Calculated properties

Calculations on a freestanding (110)-oriented rutile SnO2 (P42/mnm) film 6 cation layers thick (2x1 cell, bare film, Ge-doped at 1 Sn sites, cell area 43 Å², dopants at the surface cation sites) with one-shot HSE06 on r²SCAN+rVV10 orbitals and geometries (remark: not checked against measurements) yield a solution energy (taking up rutile GeO2 and giving off rutile SnO2) of 0.475 eV per Ge. Calculations on a Zn atom (bonded to 4 O; 3.50 Å from the defect) at an O vacancy holding one H (charge -1; as H on metal; the missing O was bonded to 1 Ga and 3 Zn; nearest metals Zn at 1.5 Å, Ga at 1.7 Å, Zn at 2.0 Å, Zn at 2.3 Å and Ga at 3.4 Å) in In-Ga-Zn oxide (amorphous, 1:3:6 metal atomic ratio) with HSE06 on r²SCAN geometries (remark: such values missed their lab check; a learned potential made the glass; metals trap two of the electrons, and in HSE06 such forms are almost never as stable as charge +1) yield a nuclear quadrupole coupling constant C_Q of ⁶⁷Zn of 31.3 MHz.